First-principles data

electron-induced heterolytic cleavage WCl$_2$(OH) → WCl(OH)⁺ + Cl⁻ in the gas phase
functional: PBE0-D3(BJ)//ωB97X-D3(BJ)
remark: not checked against measurements
0 K thermochemical limit for the reaction: 8.29 eV

clean (110) facet of W, MoOCl4 adsorbed on a full inhibitor layer of pyridine (bound by pyridine → C5H4N* + ½ H2; 4.7 per nm²), less one molecule per cell,, surface cell area 1.48 nm², p = 10 Pa
functional: transition-state theory on r2SCAN+rVV10
remark: not checked against measurements; the inhibitors move aside, over an unknown barrier; with estimated vibrations
log10 θ$_{eq}$ of the intact molecule at 400 °C, neglecting reactions: 0.0

amorphous ZrSiO4, reaction Si-O + H2O → Si-OH + H-O of one molecule with one Si-O bond, lowest found in a search over such bonds
functional: PBE0-D3(BJ) on r2SCAN+rVV10 geometries
remark: barely checked against measurements; a learned potential made the glass; probably about 0.2 eV too low, to judge by coupled cluster on molecules; the search is unsure in glasses with a metal
energy of the activated complex relative to the free gas and the bare glass: 0.03 eV

gaseous InMeF2, name: difluoro(methyl)indium
functional: ωB97M-V//ωB97X-D3(BJ)
ΔE for cation relaxation from the neutral equilibrium structure: -1.10 eV
energy change of the anion on relaxation from the neutral geometry: -1.17 eV

SiO2 on Si(001) (model 3), O atom (bonded to 2 Si at 1.63 to 1.65 Å with an angle of 135°; 2.7 Å from the defect's centre; 1.2 Å into the amorphous SiO2 from the interface) at a Si dangling bond (backed by three Si, a centre of the Pb family) with N in place of the Si (charge 0; 1.1 Å into the Si from the interface) in a stack
functional: PBEsol ΔSCF on HSE06 geometries
remark: atoms' shifts narrowly missed their lab check; one small model of the interface
ΔBE (O 1s, same atom, with defect minus without): 0.20 eV
initial-state O 1s binding energy shift relative to the same atom in the defect-free structure: 0.14 eV
O 1s ΔBE, final-state part (with defect minus without, same atom): 0.06 eV

otherwise H-covered 4H-SiC(000-1) with bilayer steps, reaction SiH2Cl2(g) → SiHCl2* + H* (dissociative adsorption; SiHCl2 goes to the C atom and H to the Si atom) at an atom of a step's edge and a top atom bonded to it (bare Si and bare C), 2.62 nm² cell
functional: r2SCAN+rVV10
remark: not checked against measurements
adsorption energy before reaction (negative if bound): -0.46 eV
reaction energy ΔE, separated reactants → product: -3.30 eV

SiO$_2$ in the amorphous state, reaction Si-O + NH3 → Si-NH2 + H-O of one molecule with one Si-O bond, precursor state, intact molecule beside a representative 1.63 Å bond in a 125° Si–O–Si bridge, target Si bound to 4 O, departing O to 2 Si
functional: r2SCAN+rVV10
remark: a learned potential made the glass
Si···O separation of the attacked centre and the leaving atom: 1.62 Å
Si–N distance (attacked atom to the molecule's N): 3.60 Å
distance between the attacking molecule's nitrogen and the transferring hydrogen: 1.02 Å
distance d(O–H) between the leaving and transferred atoms: 5.33 Å

unsupported 5-cation-layer HfO$_2$ ($\bar{1}$11) slab cleaved from the monoclinic P21/c phase, O → NH substitution, 4 per 44 Å² on each side
functional: r2SCAN+rVV10
remark: not checked against measurements
average bond length of 4-fold coordinated surface N: 2.12 Å
mean Bader charge q$_B$ of μ_4-N at the surface: -1.70 e
average M–NH bond length for surface NH coordinated to 3 cations: 2.25 Å
average Bader charge of surface NH bonded to 3 cations: -1.25 e
average M–NH$_2$ bond length for surface NH$_2$ coordinated to 2 cations: 2.30 Å
average Bader charge of surface NH$_2$ bonded to 2 cations: -0.64 e

bare, unpassivated (110) RuAl, surface Ru atom (bonded to 6 Al and 4 Ru, and to As of the adsorbate; 0.1 Å above the adsorbate-free surface's top heavy atom) beside intact adsorbed AsH3, adsorbed at a surface density of 1.00 × 10¹⁴ per cm²
functional: r2SCAN ΔSCF on r2SCAN+rVV10 geometries
remark: its lab check passed, but had no case like this; at best metastable, as a reacted form is lower
ΔE$_B$(Ru 3d5/2) relative to the substrate line: 0.22 eV
initial-state contribution to the substrate-referenced ruthenium 3d5/2 binding-energy shift: 0.25 eV
final-state (screening) contribution to the Ru 3d5/2 binding energy shift from the substrate line: -0.03 eV

free-standing HfO$_2$ slab (parent phase: tetragonal P42/nmc, orientation: (101), cation layers: 6), indexed on a 3.6 × 3.6 × 5.2 Å cell, bare, doped with 1 La for Hf and 1 interstitial H per 45 Å² cell, dopants in the second cation layer
functional: LDA on r2SCAN+rVV10 geometries
remark: not checked against measurements; the doped film is only metastable
solution energy with chemical potentials set by H$_2$O, hexagonal La$_2$O$_3$ and monoclinic HfO$_2$: -0.561 eV per La
change in vacuum-level offset upon doping (face nearer the dopants minus far face): 0.08 eV

L12 NbZn$_3$, r2SCAN-optimized geometry
functional: r2SCAN+SOC
areal ballistic conductance for transport normal to the (001) plane: 0.491 ×10¹⁵ S/m²
areal ballistic conductance for transport normal to the (110) plane: 0.504 ×10¹⁵ S/m²
areal ballistic conductance for transport normal to the (111) plane: 0.478 ×10¹⁵ S/m²

RhIn$_3$ (P4$_2$/mnm, No. 136), r2SCAN-optimized geometry
functional: LAK
areal ballistic conductance for transport normal to the (001) plane: 0.213 ×10¹⁵ S/m²
areal ballistic conductance for transport normal to the (100) plane: 0.173 ×10¹⁵ S/m²
areal ballistic conductance for transport normal to the (110) plane: 0.162 ×10¹⁵ S/m²
areal ballistic conductance for transport normal to the (101) plane: 0.187 ×10¹⁵ S/m²
areal ballistic conductance for transport normal to the (111) plane: 0.181 ×10¹⁵ S/m²

unpassivated IrO$_2$(110) surface, etch step *Ir + *OH + HCl(g) → *Ir-Cl + H2O(g) (HCl turning OH into H2O; once the site has reacted with 1 HCl), A = 1.20 nm² per surface cell
functional: RPBE//r2SCAN+rVV10
remark: not checked against measurements; its electronic state is in doubt
reaction energy ΔE = E(separated products) − E(separated reactants): 0.55 eV

gas-phase reaction CH2CHCHCCH2 → CH2CCHCCH + H2
functional: RPBE//PBE0-D3(BJ)
remark: not checked against measurements
reaction enthalpy at 298 K: 173.7 kJ mol⁻¹

AlN (wurtzite), (0001) thin film under +1% biaxial strain
functional: r2SCAN
remark: the same calculation in r2SCAN+rVV10 missed its lab check
ε∞ (E ⊥ c): 4.20
high-frequency dielectric constant parallel to the c axis: 4.37

free-standing (01-11) film of 6 cation layers cut from hexagonal (P-3m1) La2O3, indices based on a 3.9 × 3.9 × 6.1 Å unit cell, 2×1 supercell, coverage of 5 HF per 55 Å² on each side
functional: one-shot HSE06 on r2SCAN+rVV10 orbitals and geometries
remark: not checked against measurements; sensitive to the arrangement of H; the k-mesh can miss a band edge
mean IE of the two faces: 6.74 eV
electron affinity E$_{vac}$ − E$_C$ (avg. of both sides): 1.16 eV
calculated electronic band gap (counting any surface states): 5.58 eV